Computed values

r2SCAN meta-GGA predicts that the (1 1 0) surface plane of cubic TaRuCoZn (space group F-43m, cubic) (8.5-Å-thick slab) has an electron work function of 4.66 eV.
DFT (PBEsol) predicts that monoclinic Sn6AsTe3S2 (space group C2/m, monoclinic) has a ΘD (elastic) of 217.4 K.